phonons alone in PBEsol, at 300 K predicts that Zn2Pd3Sr (space group P6/mmm) has an electron MFP at 300 K of 20.7 nm.